Simulation summary

rev-vdW-DF2 gives the band of the Si-O stretch of OH bonded to Hf and Si (mixed with the torsion of OH bonded to Si; 2 modes per cell) at the reacting site before the step Hf-O-H* + GaMe3 → Hf-O-GaMe2* + CH4 (earlier: HfCl4 binds at O-H and loses Cl as HCl, then H2O replaces the grafted group's Cl with OH, releasing HCl (three times)) on α-cristobalite SiO2(101) with 4.9 single silanols per nm² (1.6 nm² cell) an average bond length for the stretching mode of 1.682 Å.